formula & space group & system & functional & average electron effective mass [m_0] \\
\hline
Bi3SbSeTe5 & Cm & sheet, 1 layer & rVV10 & 0.09 \\